| crystal | symmetry | case | functional | result |
|---|---|---|---|---|
| nickel monoaluminide (NiAl) | Pm$\bar{3}$m | step along [011] on the Al-ended (100) surface, most stable PBEsol step-edge termination at mid-range chemical potentials (least coordinated atom: Al, CN 7), Al-deficient by 1 per step repeat unit referenced to crystal plus terraces, without reconstruction, 1 layer high, derived from the (6 $\bar{1}$ 1) vicinal face with 12.2 Å terraces | PBEsol | lowering of the step energy by relaxation (per period) 194 meV; number of missing neighbours per period (within 2.98 Å, beyond the terraces') 4; step period 4.05 Å; step height 2.86 Å |
| nickel disilicide (NiSi$_2$) | - | A step (close-packed, with a square microfacet) on the (111) surface, fluorite structure, unreconstructed, full Si-Ni-Si trilayer termination, single-layer step on vicinal (223), terrace width 15.4 Å, second most stable edge in PBEsol at midpoint chemical potentials, lowest-coordinated edge atom 5-fold Si, 1 excess Si per period relative to bulk and terraces | PBEsol | lowering of the step energy by relaxation (per period) 144 meV; number of missing neighbours per period (within 2.80 Å, beyond the terraces') 2.67; step period 3.81 Å; step height 3.11 Å |
| rhodium metal (Rh) | Fm$\bar{3}$m | open step along [11-2] on the (111) surface, unreconstructed, monatomic step, from vicinal (354), terrace width 10.7 Å | PBEsol | lowering of the step energy by relaxation (per period) 152 meV; number of missing neighbours per period (within 3.20 Å, beyond the terraces') 4; step period 4.62 Å; step height 2.18 Å |
| RuAl | Pm-3m | step along [001] on the (110) surface, unreconstructed, one layer high, from the vicinal (430) surface with terraces 14.7 Å wide, lowest-energy edge termination in PBEsol at midway chemical potentials, whose least coordinated atom is Al with 8 neighbours, with 0.5 more Al atoms per period than the crystal and its terraces would have | PBEsol | lowering of the step energy by relaxation (per period) 198 meV; number of missing neighbours per period (within 3.09 Å, beyond the terraces') 2; step period 2.98 Å; step height 2.11 Å |
| iridium (Ir) | Fm$\bar{3}$m | open step along [11-2] on the (111) surface, unreconstructed, monatomic step, from vicinal (354), terrace width 10.8 Å | PBEsol | lowering of the step energy by relaxation (per period) 309 meV; number of missing neighbours per period (within 3.25 Å, beyond the terraces') 4; step period 4.70 Å; step height 2.21 Å |
| ruthenium metal (Ru) | P6$_3$/mmc | step along [0001] on the (10-10) surface, single-height step modelled by the stepped (4$\bar{1}$$\bar{3}$0) surface without reconstruction, terraces 9.4 Å across ending in two closely spaced planes, edge termination most favoured by PBEsol, whose most undercoordinated atom is 7-coordinate Ru | PBEsol | lowering of the step energy by relaxation (per period) 67 meV; number of missing neighbours per period (within 3.15 Å, beyond the terraces') 3; step period 4.24 Å; step height 2.33 Å |
| molybdenum (Mo) | Im$\bar{3}$m | step along [0-11] (that of faces tilted towards (100)) on the (211) surface, unreconstructed, monatomic step, from vicinal (411), terrace width 4.5 Å | PBEsol | lowering of the step energy by relaxation (per period) 57 meV; number of missing neighbours per period (within 3.25 Å, beyond the terraces') 0.67; step period 4.42 Å; step height 1.28 Å |
| tungsten (W) | Im$\bar{3}$m | step along [1-11] on the (110) surface, unreconstructed, monatomic step, from vicinal (3 2 $\bar{1}$), terrace width 6.4 Å | PBEsol | lowering of the step energy by relaxation (per period) 202 meV; number of missing neighbours per period (within 3.28 Å, beyond the terraces') 2; step period 2.73 Å; step height 2.23 Å |